DFT results

- tetragonal SnPbSeTe in I-4m2, #119: r²SCAN ΔHf -0.44 eV per atom
- monoclinic Sr3Ca3Sn10 in C2, #5: PBEsol ΔHf -0.60 eV per atom
- orthorhombic rubidium tin trichloride (RbSnCl3) in Amm2, #38: rev-vdW-DF2 (remark: doubtful: it includes the strain energy of another functional's geometry) ΔHf -1.56 eV per atom
- cubic VIrCuGa in F-43m, #216: optB88-vdW (remark: doubtful: it includes the strain energy of another functional's geometry) ΔHf -0.23 eV per atom
- La2CoIr3 in R-3m: PBEsol ΔHf -0.55 eV per atom
- monoclinic Sr2Pd4BiSb in C2/c, #15: BEEF-vdW (remark: doubtful: it includes the strain energy of another functional's geometry) ΔHf -0.67 eV per atom
- monoclinic Ca2CuGe2 in C2/m, #12: PET-OMAD-S (machine-learned potential) ΔHf -0.59 eV per atom
- monoclinic Cr8BC3 in C2, #5: PBEsol ΔHf -0.13 eV per atom
- hexagonal Ba3As2Bi in P-62m, #189: PBEsol ΔHf -0.97 eV per atom
- trigonal TaNbAgS4 in P3m1, #156: HSE06+D3(BJ) (remark: doubtful: it includes the strain energy of another functional's geometry) ΔHf -1.12 eV per atom
- monoclinic Ba3SrMg2Si4O14 in Cm, #8: PBEsol ΔHf -3.07 eV per atom
- rhombohedral HfZr2Ti4N7 in R3m, #160: r²SCAN ΔHf -1.90 eV per atom
- orthorhombic Cd4SeTe3 in Amm2, #38: LDA ΔHf -0.40 eV per atom
- tetragonal Ti4SiBi2 in I4/mcm, #140: HSE06 (remark: doubtful: it includes the strain energy of another functional's geometry) ΔHf -0.51 eV per atom
- orthorhombic LaYNi2Ge4 in Amm2, #38: HSE06 (remark: doubtful: it includes the strain energy of another functional's geometry) ΔHf -0.81 eV per atom
- cubic ScCu2Al in Fm-3m, #225: PBEsol ΔHf -0.44 eV per atom
- Cs2MgBr4 in I4/mmm: PET-MAD-S 1.6 (machine-learned potential) ΔHf -2.05 eV per atom
- monoclinic YAgSn2S4 in P2/m, #10: PBEsol ΔHf -0.84 eV per atom
- Ni6In2N in Fm-3m: MACE-MPA-0 (machine-learned potential) ΔHf -0.11 eV per atom
- tetragonal SrB2C2 in I4/mcm, #140: PBEsol ΔHf -0.31 eV per atom
- trigonal Mg6RhAg2 in P-3m1, #164: PBEsol ΔHf -0.19 eV per atom
- Ru2PtAg in R3m: BEEF-vdW (remark: doubtful: it includes the strain energy of another functional's geometry) ΔHf 0.14 eV per atom
- orthorhombic La2TeS2 in Fddd, #70: r²SCAN ΔHf -2.24 eV per atom
- tetragonal MgCdTaPd9 in I4/mmm, #139: HSE06 (remark: doubtful: it includes the strain energy of another functional's geometry) ΔHf -0.58 eV per atom
- NiCu2Sn4 in C2/m: r2SCAN+rVV10 ΔHf -0.05 eV per atom
- monoclinic Au4Sn2Bi3 in C2/m, #12: r²SCAN ΔHf -0.02 eV per atom
- cubic Pt6AlIn in Fm-3m, #225: HSE06 ΔHf -0.66 eV per atom
- monoclinic ZrTiC in C2/m, #12: PBEsol ΔHf -0.67 eV per atom
- chalcopyrite copper aluminum diselenide in I-42d, #122: HSE06 ΔHf -0.82 eV per atom
- trigonal Sr3Ta2TiO9 in P-3m1, #164: LDA ΔHf -3.44 eV per atom
- Sc3IrRhCu in C2/m: SevenNet-0 (machine-learned potential) ΔHf -0.82 eV per atom
- monoclinic ZrTi2SnSe8 in P2/m, #10: PET-MAD-S 1.6 (machine-learned potential) (remark: doubtful: it includes the strain energy of another functional's geometry) ΔHf -1.11 eV per atom